First-principles data

| Compound | Symmetry | Case | Theory | Remark | Result |
|---|---|---|---|---|---|
| La2FeIr4Ge3 | P-4m2 | - | PET-OMat-S (machine-learned potential) | not the ground state; without LO-TO splitting | top optical phonon 260 cm-1 |
| FeCo7 | Fm-3m | +2% biaxial strain in the (001) plane | LAK | - | net moment 1.97 μB/atom |
| Ba2CoCuN | P4/mmm | - | MACE-MPA-0 (machine-learned potential) | - | lowest optical phonon at the zone centre (negative if imaginary) 42.53 cm⁻¹ |
| Sc4InGaC2 | R-3m | - | PET-MAD-S 1.6 (machine-learned potential) | - | shear modulus (Hill average) 39.11 GPa; Young's modulus (Hill average) 100.4 GPa; elastic constant C11 148.4 GPa; elastic constant C12 49.20 GPa; elastic constant C13 32.60 GPa; elastic constant C33 168.8 GPa |
| Sc3InS6 | Cmc21 | - | GGA-PBEsol | - | computed band gap 1.42 eV |
| Ga3Al5Sb7As | R3m | - | r²SCAN | - | mean electron mass 0.08 m_e |
| Zr4PtCu | I422 | +2% biaxial strain in the (100) plane, other dimensions held | HSE | - | computed band gap 0.00 eV |
| Zr2CoPtCu2In2 | P-4m2 | on the lattice of Zr2CoPtCu2Al2 | r²SCAN | - | mean distance to the nearest neighbour 2.677 Å; mean distance from the In site to its 14 nearest neighbours 2.876 Å |
| Zr2Mo2CN3 | Imm2 | +1% uniaxial strain along [010] | GGA-PBEsol | - | computed band gap 0.00 eV |
| BeCdHgTe3 | Cm | - | GLLB-SC | - | mean electron mass 0.10 m_e |
| NbMoAl6 | P4/mmm | -4.5% uniaxial strain along [001] | GGA-PBEsol | - | density of states within about 0.2 eV of the Fermi level 0.488 states/eV per atom; energy relative to the unstrained cell 24.90 meV/atom; uniaxial stress, positive in tension -11.84 GPa |
| Sr2HfS4 | Pbam | - | mBEEF | - | mean electron mass 0.66 m_e |
| Pt8CuAg | P4/m | - | GGA-PBEsol | - | energy of formation -0.01 eV/atom |
| Mg5Pd4Pt | P4/mmm | - | MACE-MPA-0 (machine-learned potential) | doubtful: it relaxed to a cell whose proportions differ from the given one's by over 8% | shear modulus (Hill average) 31.69 GPa; Young's modulus (Hill average) 85.29 GPa; elastic constant C11 107.5 GPa; elastic constant C12 84.56 GPa; elastic constant C13 83.96 GPa; elastic constant C33 109.4 GPa |
| CuS2C2O6H6 | P-1 | - | rev-vdW-DF2 | - | energy of formation -0.71 eV/atom |
| BiIn2ScTe6 | Cm | - | r2SCAN+D3(BJ) | - | density 6.401 g/cm³; mean distance to the nearest neighbour 2.907 Å; lattice constant a 20.84 Å; lattice constant b 4.229 Å; lattice constant c 7.442 Å; β of the conventional cell 98.84 ° |